First-principles data

Calculations on a substitutional nitrogen impurity at the oxygen site in ZnGaInO4 (space group P2/m, No. 10) (cation-ordered model, O sublattice site surrounded by 2 Ga + 2 Zn at 1.99 Å on average, spin moment 2 μB at charge +1 and 1 μB at charge 0, higher-energy local minimum at charge 0) with HISS + one-dimensional multiphonon theory with HSE06 coupling (remark: one charge is never the lowest (negative U); other routes probably dominate; depends on where the coupling is taken; such values missed their lab check badly, and real capture can be far faster) yield an electron trapping cross-section at 300 K, direct multiphonon mechanism, trap charge +1 before capture of 3.9e-23 cm².
Calculations on the gas-phase dissociative electron attachment e⁻ + SnMe3(SiH3) → SnMe3 + SiH3⁻ with r²SCAN-D4//ωB97X-D3(BJ) (remark: not checked against measurements) yield a thermochemical reaction threshold ΔE(0 K) of 1.39 eV.
Calculations on wurtzite GaN with Yb on 25% of the cation sites (stress-free, one quasi-random Ga36Yb12N48 cell) with HSE06 on r²SCAN+rVV10 geometries (remark: this method missed its lab check; 4f levels left out) yield a theoretical band-gap energy (counting any defect levels) of 3.18 eV.
With binary-encounter-Bethe (BEB) theory on Hartree-Fock orbitals with an ωB97M-V threshold, we obtain for gaseous Rh(Me-amd)(cod) (name: (1,5-cyclooctadiene)(N,N'-dimethylacetamidinato)rhodium) (remark: not checked against measurements; Hartree-Fock's electronic state may differ from DFT's) a total electron-impact ionization cross section at the peak of 39.3 Å² and an energy of the electron-impact ionisation cross-section maximum of 76 eV.
With RPBE-D3//r²SCAN+rVV10, we obtain for Si(OEt)4 adsorbed on amorphous HfO2 with 6.7 OH per nm² (coverage 0.84 per nm², intact) (remark: not checked against measurements; one small patch, and a learned potential made the glass; a bond of the surface opens) an adsorbate binding energy Eb (more negative = stronger binding) of -1.44 eV.
With transition-state theory on ωB97M-V//r²SCAN+rVV10, we obtain for the reaction FC6H4NH2 → C6H5FN* + H* (by N-H scission, opening one of the surface's Si-O bonds) on methyl-functionalized amorphous SiO2 (model of SiOCH) with 2.8 Si-CH3/nm² and 1.4 OH/nm² (at a gas pressure of 10 Pa, in a 1.45 nm² simulation cell) (remark: r2SCAN+rVV10 missed its lab check on sticking probabilities; one patch of a glass that a learned potential made; the slab may have a lower form) an Arrhenius activation energy referenced to the adsorbed state at 250 °C of 1.40 eV, a common logarithm of the forward reaction rate coefficient (per second, from the adsorbed state) at 250 °C of -1.3, a log10(k_rev/s⁻¹) at 250 °C of 2.4 and a log10 of the site-normalized forward reaction rate in s⁻¹ at 250 °C, treating the reaction as irreversible of -6.2.
Calculations on the gas-phase dissociation HNEt2 → CH3CHNHCH2CH3 + H (parent molecule: diethylamine) with ωB97M-V//ωB97X-D3(BJ) (remark: not checked against measurements) yield a bond dissociation energy at 0 K of 3.84 eV.
Calculations on the gas-phase dissociative ionization e⁻ + NHEt → MeCH=NH⁺ + H + 2 e⁻ (parent molecule: ethylaminyl radical) with r²SCAN-D4//ωB97X-D3(BJ) (remark: not checked against measurements) yield a thermochemical reaction threshold ΔE(0 K) of 10.44 eV.
Calculations on the band of the Ta-O stretch of OH bonded to Ta (mixed with the bend of OH bonded to Ta; the lower in wavenumber of 2 such; one mode per cell) on OH-terminated amorphous Ta2O5 (4.7 OH nm⁻²) (lateral cell size 1.3 nm²) with PBEsol (remark: such values missed their lab check in r2SCAN+rVV10; one small patch, and a learned potential made the glass; less sure, as it couples to atoms that were held) yield a harm. freq. of 549 cm⁻¹.
Calculations on the CH3NCH2CH2N adsorbate on the Al/Ni-terminated NiAl(110) facet with r²SCAN+rVV10//rev-vdW-DF2 (remark: the same calculation in rev-vdW-DF2 missed its lab check) yield an E_f [CH4(g)/NH3(g)/H2(g) reference] of 2.91 eV.
With HSE06, we obtain for the phosphorus self-interstitial in InP (charge 0, spin 1/2, about Cs symmetry, nucleus: P with 4 In at 2.52 to 2.56 Å, 4.16 Å from the atom with the most spin, mean of 2 alike) (remark: the isotropic part lacks core polarization) a ³¹P Fermi contact hyperfine constant of 26.7 MHz and an anisotropic part of the ³¹P hyperfine tensor, (A∥ − a_iso)/2 of 3.75 MHz.
Calculations on the reaction Mo(PF3)6(g) + 18 CH3CH(CH3)OH(g) → Mo(s) + 18 CH3C(CH3)O(g) + 6 PH3(g) + 18 HF(g) with optB88-vdW//rev-vdW-DF2 (remark: this method missed its lab check, putting depositions too far uphill) yield a ZPE-uncorrected reaction energy (electronic energies only) of 24.84 eV, a reaction free energy at 200 °C with each gas at 1 bar of 3.50 eV, a reaction free energy at 300 °C with each gas at 1 bar of -0.26 eV and a reaction free energy at 400 °C with each gas at 1 bar of -4.02 eV.
With r²SCAN ΔSCF, we obtain for a Zn atom (neighbours O at 1.85, 1.90 and 1.95 Å; nearest metal Zn at 3.03 Å; 2.69 Å from the defect) at an O vacancy (charge +2; the missing O was bonded to 2 In, 1 Ga and 1 Zn; nearest metals Ga at 2.1 Å, In at 2.4 Å, In at 2.5 Å, Zn at 2.7 Å and In at 3.0 Å) in amorphous In-Ga-Zn oxide (In:Ga:Zn = 4:2:3) (remark: not checked against measurements; a learned potential made the glass; without the cell's charged background, about 0.2 eV higher per unit of positive charge) a zinc 2p core-level binding energy minus its mean value in the film without defects of 0.49 eV.
With transition-state theory on r²SCAN+rVV10, we obtain for tetrakis(dimethylamido)molybdenum adsorbed on bare Pt(111) (1.07 nm² cell) (remark: its electronic state is in doubt) an Arrhenius desorption activation energy of the intact molecule at 250 °C of 4.20 eV, a log10 of the attempt frequency for molecular desorption in s⁻¹ at 250 °C of 23.1, a log10 of the rate constant for non-dissociative desorption in s⁻¹ at 150 °C of -27.0, a log10 of the rate constant for non-dissociative desorption in s⁻¹ at 250 °C of -17.4, a log10 of the rate constant for non-dissociative desorption in s⁻¹ at 350 °C of -10.9 and a log10 of the rate constant for non-dissociative desorption in s⁻¹ at 450 °C of -6.2.
Calculations on gaseous BH2(CF3) (name: (trifluoromethyl)borane) with ωB97M-V//ωB97X-D3(BJ) (remark: not checked against measurements) yield a vertical electron affinity of 0.65 eV, an adiabatic electron affinity (AEA) of 0.94 eV and an anion VDE of 1.18 eV.
Calculations on Sr-doped m-HfO2 (P21/c), 3.12 cat% Sr, with 1.56% compensating O vacancies (εxx = εyy = +3% referred to the polar phase's (001) plane, this phase's own lowest-energy orientation, one SQS realization, Hf31SrO63) with PBEsol (remark: not checked against measurements) yield a shortest axis of the pseudocubic unit cell of 5.091 Å, an intermediate pseudocubic lattice parameter of 5.174 Å and a longest edge of the pseudocubic cell of 5.397 Å.
With HSE06 ΔSCF, we obtain for an O atom (bonded to 2 Si at 1.59 to 1.60 Å with an angle of 147°; 3.1 Å into the amorphous SiO2 from the Si/SiO2 interface at the channel's lower face) in a stack of La-doped HfO2/SiO2 on Si(001) (remark: atoms' shifts narrowly missed their lab check; one small model of the interface) an O 1s binding energy minus its mean inside the amorphous SiO2 on the top side of the channel of -0.19 eV.
With r²SCAN, we obtain for Mo6YSe8 (space group R-3, No. 148) (r2SCAN-optimized geometry) an areal ballistic conductance for transport normal to the (0001) plane of 0.228 ×10¹⁵ S/m², an areal ballistic conductance for transport normal to the (10-10) plane of 0.0913 ×10¹⁵ S/m², an areal ballistic conductance for transport normal to the (11-20) plane of 0.0922 ×10¹⁵ S/m² and an areal ballistic conductance for transport normal to the (10-11) plane of 0.147 ×10¹⁵ S/m².
Calculations on the aqueous cleavage of the Sc-O bond of Sc(OH)2(H2O)-OSc(OH)2(H2O) (a cluster model of Sc2O3) by OH⁻ (3 further explicit waters, etchant at 1 mol/L, hydrolysis) with ωB97M-V/SMD//B3LYP-D4 (remark: this method missed its lab check; the metal has fewer neighbors than in many solids, so may react far more easily than its film; the metal may hold too few waters; ωB97M-V's barriers on metals are below measured ones; forms with a further bridge, which can be much lower, were left out) yield an effective activation Gibbs energy at 25 °C (maximum rise above the lowest preceding minimum, reactants included) of 54.4 kJ/mol and a per-bond log10 TST rate (rate in s⁻¹) for 1 M etchant at T = 25 °C of 3.3.
Calculations on an F atom (bonded to Mo, and to W of the surface; one of 2 alike) of intact adsorbed MoF6 on pristine W(110) (surface coverage 0.88 nm⁻²) with r²SCAN on r²SCAN+rVV10 geometries (remark: partly dissociated, with a bond stretched by over 18%; at best metastable, as a reacted form is lower; may include a change of magnetic state) yield a F Bader charge (core-hole state, incl. hole charge) of -0.05 e and an increase in the adsorbate's Bader electron population with the core hole (an overestimate of the charge transfer) of 0.57.
Calculations on an In atom (bonded to 5 O at 2.10 to 2.20 Å) in non-crystalline In–Ga–Zn oxide with [In]:[Ga]:[Zn] = 3:1:1 (melt-quench model no. 2, without defects) with HSE06 on r²SCAN geometries (remark: such values missed their lab check, which had only other elements; a learned potential made the glass) yield a nuclear quadrupole interaction constant C_Q(¹¹⁵In) of -225 MHz.
Calculations on the reaction Rh(cod)(Cp)* → Rh(cyclo[CH2CH2CHCHCH2CHCHCH])(Cp)* + H* on Rh(111) precovered with 1.3 (Cp) per nm² (1.57 nm² cell, cod: 1,5-cyclooctadiene) with harmonic transition-state theory on rev-vdW-DF2 (remark: this method missed its lab check on clean surfaces' barriers; any barrier to entering the layer is left out; may be too fast, as any rise to the separated fragments isn't counted) yield a log10 of the reactive sticking coefficient at 300 °C, neglecting site blocking by the layer of -0.1.
With PBEsol on HSE06 geometries, we obtain for a substitutional germanium impurity at the nitrogen site in AlN (charge +1, spin 1, about Cs symmetry, nucleus: Al with 3 N at 1.86 to 1.88 Å and 1 Ge at 2.28 Å, 2.28 Å from the atom with the most spin) (remark: the isotropic part lacks core polarization) a ²⁷Al isotropic hyperfine coupling constant of 2.75 MHz and a ²⁷Al dipolar hyperfine coupling b (A∥ = a_iso + 2b) of 3.31 MHz.
With r²SCAN, we obtain for an O atom (bonded to 3 In and 1 Zn; 3.54 Å from the defect) at interstitial H (charge -1; as a hydroxyl; nearest metals In at 2.6 Å, In at 2.6 Å, Zn at 2.7 Å, In at 2.7 Å and In at 2.9 Å) in amorphous In-Zn oxide (In:Zn = 1:1) (remark: not checked against measurements; a learned potential made the glass; it may ionize in a larger cell; metals trap two of the electrons, and in HSE06 such forms are almost never as stable as charge +1; without the cell's charged background, about 0.2 eV higher per unit of positive charge; with the core hole its sign may differ) an initial-state ΔBE(O 1s) vs. the O mean in the defect-free film of -0.23 eV and an O 1s binding energy shift without final-state effects, relative to the same atom in the absence of the defect of 0.00 eV.
Calculations on an isolated pair of neutral Y and Zr atoms (lowest electronic state found, head-on collision, by centre-of-mass energy) with scalar-relativistic CCSD(T) (remark: not checked against measurements) yield a minimum interatomic separation R_min in a collision at 1 eV of 1.970 Å, a minimum interatomic separation R_min in a collision at 3 eV of 1.861 Å, a minimum interatomic separation R_min in a collision at 10 eV of 1.672 Å, a minimum interatomic separation R_min in a collision at 30 eV of 1.447 Å, a minimum interatomic separation R_min in a collision at 100 eV of 1.166 Å and a minimum interatomic separation R_min in a collision at 300 eV of 0.911 Å.
With rev-vdW-DF2, we obtain for substitutional B on one Al site 5.8 Å below the Al-terminated RuAl(100) surface (remark: this method missed its lab check on pure metals) a substitution energy E_sub with BH3 gas minus 3/2 H2 as the B reservoir and solid Al as the Al reservoir of 0.99 eV.
With r²SCAN, we obtain for the titanium self-interstitial in TiSi2 (space group Fddd, No. 70) (a shortest, b intermediate, c longest) (remark: not checked against measurements) a migration volume ΔVm along [010] of 3.3 Å3, a Vineyard prefactor for migration along b of 52 THz and an unstable-mode frequency (magnitude) at the saddle point for diffusion along the b axis of 2.6 THz.
Calculations on an O vacancy (charge +1; the missing O was bonded to 1 In, 2 Ga and 1 Zn; nearest metals Ga at 1.8 Å, In at 2.3 Å, Zn at 2.7 Å, Ga at 2.8 Å and Zn at 3.2 Å) in amorphous In-Ga-Zn oxide (In:Ga:Zn = 1:4:1) with HSE06 (remark: not checked against measurements; a learned potential made the glass) yield an excess energy over the mean of the next higher and next lower charge states (positive means never the ground state) of 0.53 eV.
Calculations on the reaction N-WCl4* + NH3 → N-WCl3(NH2)* + HCl (co-reactant's ligand exchange; following N-H* + WCl5 → N-WCl4* + HCl; the grafted W is bonded to one N of the surface; one surface proton has also moved) on β-Si3N4(0001) surface with 6.0 NH2/nm² and 6.0 NH/nm² (1.50 nm² slab cell) with ωB97M-V//r²SCAN+rVV10 (remark: not checked against measurements) yield an adsorption energy prior to reaction, negative for binding of -1.00 eV, a ΔE_rxn from the separated reactants to the separated products of 0.74 eV, a best-site reaction energy including product desorption, from separated reactants to separated products (best of the sites found) of 0.57 eV, a ΔE_rxn from the separated reactants to the adsorbed products, prior to desorption of 0.25 eV and a desorption energy of the gas-phase product of 0.49 eV.
With r²SCAN, we obtain for V_O defect in the interface region of a-HfO2 on a-Al2O3 (1.9 Å into the amorphous HfO2 from interface 1, total charge +1, reaction: H in the O vacancy → the vacancy + H on a nearby anion) (remark: one path at one site in one model; not checked against measurements) an Ea (forward) of 3.26 eV, an activation energy of the reverse reaction of 0.36 eV and a reaction energy (negative = exothermic) of 2.90 eV.
With PBEsol, we obtain for Ti:Hf0.5Zr0.5O2 in the non-polar Pbcn phase, 37.5% Ti on cation sites (relaxed lattice parameters and positions (zero stress), one Ti12Hf10Zr10O64 SQS, no configurational averaging) (remark: not checked against measurements) an energy difference from the monoclinic phase, E − E_monoclinic of 59.9 meV per formula unit.
Calculations on the gas-phase ion-pair formation e⁻ + SnMe2(OMe)2 → SnMe2(OMe)⁺ + OCH3⁻ + e⁻ with ωB97M-V//ωB97X-D3(BJ) (remark: not checked against measurements) yield a thermochemical reaction threshold ΔE(0 K) of 8.48 eV.